Simulation summary

Crystal & Symmetry & System & Method & Result \\
\hline
Sb2Al2PAs3 & R3m & - & GGA-PBEsol & energy of formation 0.00 eV/atom \\
GaPtZrLi & F4̄3m, #216 & +4.5% (001) biaxial strain, out-of-plane dimension fixed & SCAN+rVV10 & energy relative to the unstrained cell 58.02 meV/atom; mean in-plane stress, positive in tension 12.32 GPa \\